Calculations on the elementary step N<sub>2</sub>O* → NO* + N* on CH<sub>2</sub>CHCHCH<sub>2</sub>-covered Mo(110) with 1.8 preadsorbed CH<sub>2</sub>CHCHCH<sub>2</sub> per nm² (slab area 1.12 × 10⁻¹⁴ cm² per cell) with harmonic transition-state theory on rev-vdW-DF2 (remark: this method missed its lab check on clean surfaces' barriers; the layer has a lower arrangement that the search missed; the layer rearranges into a higher form than its reference, and a lower one may exist) yield a log10 of the reactive sticking coefficient at 300 °C, neglecting site blocking by the layer of 0.0.